Calculations on substitutional palladium on the phosphorus site (Pd_P) (site 4 of 4) in β-zinc diphosphide (space group P21/c, no. 14) (with 3.12% palladium) with HSE06 (remark: doubtful: a missing or small moment may come from starting with too little spin, or none) yield a computed E_gap (HOMO-LUMO) of 0.000 eV.
With PBEsol, we obtain for substitutional iron on the zinc site (Fe_Zn) in defect chalcopyrite zinc aluminum telluride (on 1 of 5 sublattice sites) a computed E_gap (HOMO-LUMO) of 0.055 eV.
Calculations on substitutional bismuth on the titanium site (Bi_Ti) in Ti3InN (space group R-3m, no. 166) (on 1 of 21 sublattice sites) with LDA yield a computed E_gap (HOMO-LUMO) of 0.000 eV.
With SCAN, we obtain for substitutional phosphorus on the nitrogen site (P_N) (next to 3 Ga and 3 In) in ScIn2GaN4 (space group R3m, no. 160) (with 25% phosphorus) a computed E_gap (HOMO-LUMO) of 0.000 eV.
With TASK, we obtain for substitutional arsenic on the sulfur site (As_S) in CsAuS (space group Cmcm, no. 63) (on 1 of 8 sublattice sites) a computed E_gap (HOMO-LUMO) of 1.048 eV.
With optB88-vdW, we obtain for Cl substituting for C (site 3 of 4) in 8H-SiC (space group P63mc) (3.12% Cl) a computed E_gap (HOMO-LUMO) of 0.000 eV.
With DSH, we obtain for a neutral missing aluminum atom (v_Al) (site 2 of 2) in AlB2N3 (space group Pm, no. 6) (48 atoms per supercell) a computed E_gap (HOMO-LUMO) of 2.639 eV, a total magnetic moment per cell of 1 Bohr magnetons and a highest spin magnetic moment among all atomic sites of 0.316 Bohr magnetons.
Calculations on a neutral Te vacancy (site 2 of 3) in W2Mo2S5Te3 (space group Pm) (24-atom cell) with rev-vdW-DF2 yield a computed E_gap (HOMO-LUMO) of 0.000 eV.
Calculations on Se substituting for As (site 2 of 2) in In4P2AsSb (space group Cm) (1 in 4) with r2SCAN yield a computed E_gap (HOMO-LUMO) of 0.000 eV.
Calculations on substitutional lead on the gallium site (Pb_Ga) (2-fold site) in iron trigallide (space group P42/mnm, no. 136) (with 8.33% lead) with r2SCAN yield a computed E_gap (HOMO-LUMO) of 0.000 eV.
With RS-DDH, we obtain for substitutional iridium on the tantalum site (Ir_Ta) in wolframite indium orthotantalate (space group P2/c, no. 13) (on 1 of 4 sublattice sites) a computed E_gap (HOMO-LUMO) of 1.981 eV, a total magnetic moment per cell of 2 Bohr magnetons and a highest spin magnetic moment among all atomic sites of 0.964 Bohr magnetons.
Calculations on In6P4AsSb (space group P3m1, no. 156) with mBEEF yield a computed E_gap (HOMO-LUMO) of 0.000 eV.
With MS1, we obtain for a neutral Fr vacancy (6-fold site) in Fr4IrO4 (space group C2/m) (36-atom cell) (remark: not the ground state) a computed E_gap (HOMO-LUMO) of 0.000 eV.
Calculations on cadmium diarsenide (space group I4122, no. 98) with LDA yield a computed E_gap (HOMO-LUMO) of 0.070 eV and a computed widest gap in the density of states around EF of 0.257 eV. When CdAs2 (I4122) is measured, the band gap is 1.0 eV (tetragonal).
With N12, we obtain for neutral interstitial oxygen (O_i) in Cu2NiSnO4 (space group P2/m, no. 10) (32 atoms per supercell) a computed E_gap (HOMO-LUMO) of 0.000 eV.
Calculations on neutral antisite iodine on the indium sublattice (I_In) in K2NaInI4 (space group P2/m, no. 10) (32 atoms per supercell) with DD-RSH-CAM yield a computed E_gap (HOMO-LUMO) of 2.647 eV.
Calculations on Sn2Sb2Se5 (space group P-3m1, no. 164) with rev-vdW-DF2 yield a computed E_gap (HOMO-LUMO) of 0.137 eV.
Calculations on substitutional vanadium on the titanium site (5-fold site) in Ti3SiO8 (space group Cm, no. 8) (on 1 of 9 sublattice sites) with r2SCAN yield a computed E_gap (HOMO-LUMO) of 1.167 eV.
With HSE06, we obtain for a neutral Mo vacancy (next to 3 S and 3 Se) in Mo2SSe2Te (space group Pmn21) (24-atom cell) a computed E_gap (HOMO-LUMO) of 0.153 eV.
With HSEsol, we obtain for In substituting for Ge (site 3 of 3) in K2Cu3Ge5O14 (space group P-1) (1 in 5) a computed E_gap (HOMO-LUMO) of 0.912 eV, a total magnetic moment per cell of 2 Bohr magnetons and a highest spin magnetic moment among all atomic sites of 0.722 Bohr magnetons.
With HISS, we obtain for substitutional rubidium on the barium site (Rb_Ba) (site 2 of 2) in Ba2MnO3 (space group C2/c, no. 15) (on 1 of 8 sublattice sites) (remark: not the ground state) a computed E_gap (HOMO-LUMO) of 2.569 eV, a total magnetic moment per cell of 19 Bohr magnetons and a highest spin magnetic moment among all atomic sites of 4.178 Bohr magnetons.
With LDA, we obtain for neutral antisite molybdenum on the tellurium sublattice (Mo_Te) in Mo2S3Te (space group Pmc21, no. 26) (24 atoms per supercell) a computed E_gap (HOMO-LUMO) of 0.000 eV.
Calculations on a neutral H vacancy (site 1 of 2) in HfSeH2 (space group R3m) (32-atom cell) with N12 yield a computed E_gap (HOMO-LUMO) of 0.000 eV.
Calculations on a neutral In vacancy (site 2 of 5) in In5AsSb4 (space group Cm) (30-atom cell) with HSE06 yield a computed E_gap (HOMO-LUMO) of 0.000 eV.